DFT results

formula & symmetry & system & functional & remark & result \\
\hline
C$_{2}$H$_{6}$Hg$_{2}$O$_{6}$S$_{2}$ & C2/c & at a pressure of 6 GPa & r2SCAN+D3(BJ) & doubtful & hole eff. mass (directional harmonic avg.) 1.722 m_e \\
Fe3Pd2Ni & Imma & -0.8% biaxial strain in the (001) plane & PBEsol & - & magnetic moment per atom 1.62 μB per atom \\